First-principles data

Within HSE06@PBE, the (001) surface of perovskite MgGeO3 [Pnma] (7.4 Å film) is found to have a VBM depth below vacuum of 7.99 eV.
Within rev-vdW-DF2, PbGe$_3$STe$_2$Se [Pm, no. 6] (remark: doubtful) is found to have a hole conductivity effective mass (directional harmonic mean) of 0.727 mₑ.
The (11$\bar{2}$0) surface of Ti$_4$CrFe$_2$Ni [R3m, no. 160] (6.3 Å film) was studied in PBE (remark: doubtful), where its density of states within about 0.2 eV of the Fermi energy equals 1.290 states/eV per atom.
A sheet of Sb2S3 [R-3m] (1 layer) was studied in r2SCAN+D3(BJ), where its mean nearest-neighbour (NN) spacing equals 2.701 Å, its thickness excluding van der Waals radii equals 6.490 Å and its unit-cell edge length a equals 3.873 Å.
Within LDA, a neutral tellurium-on-tungsten antisite (TeW) in TaWS$_3$Te [P3m1, no. 156] (24-atom cell, from the pure elements) (remark: doubtful: it includes the strain energy of another functional's geometry) is found to have an E$_f$ of 3.97 eV.
Zr$_2$CoNiSi$_4$ [Pm, no. 6] was studied in PBE, where its density of states within about 0.4 eV of the Fermi energy equals 0.400 states/eV per atom.
Within PBE, the (111) surface of damiaoite (PtIn$_2$) (3.7 Å film) is found to have a surface energy σ of 0.65 J m-2.
Within r2SCAN, the (001) surface of rutile ZnF$_2$ (7.8 Å film) is found to have an EA of 3.52 eV.
Within r2SCAN+D3(BJ), sulfur-site chlorine (ClS) (site 2 of 3) in 6H-ZnS (1 in 18) is found to have a calculated largest eigenvalue gap in the neighborhood of the Fermi level of 2.457 eV and a calculated HOMO-LUMO gap of 0.000 eV. Experiment gives undoped ZnS (6H, P63mc) a band gap of 3.84 eV.
Within HSE06@PBE, an isolated sheet of Zr$_3$PtSe$_8$ is found to have a calculated band gap E$_g$ of 0.97 eV.
Within PBE, CaPt3O4 [Pm-3n] is found to have a unit-cell edge length a of 5.860 Å.
SnSi$_4$C$_3$Ge$_2$ [Cm, no. 8] was studied in LDA, where its unit-cell edge length a equals 5.975 Å, its b-axis lattice constant equals 3.449 Å and its cell parameter along the c axis equals 14.63 Å.
Ba substituting for Y (site 2 of 3) in Y6ScInN8 [C2/m] (1 in 12) was studied in PBE, where its unit-cell edge length a equals 22.53 Å, its b-axis lattice constant equals 3.455 Å, its cell parameter along the c axis equals 6.005 Å, its ⟨d$_{NN}$⟩ (dopant site, 6-fold coordination) equals 2.623 Å and its relative change in volume per atom equals 2.933 %.
Ta$_2$CSe [Imm2, no. 44] was studied in PBEsol, where its unit-cell edge length a equals 3.088 Å, its b-axis lattice constant equals 3.223 Å, its cell parameter along the c axis equals 11.39 Å, its ρ$_{calc}$ equals 13.27 g/cm3, its mean nearest-neighbour (NN) spacing equals 2.356 Å and its minimum nearest-neighbour distance equals 2.261 Å.
Within PBEsol, a (001) film of Ag (about 10 Å thick, with Fe for the outermost Ag) is found to have a workfunction of 4.22 eV.
The (11$\bar{2}$0) surface of ScInN$_2$ [R$\bar{3}$m, no. 166] (6.5 Å film) was studied in r2SCAN, where its EA equals 4.04 eV.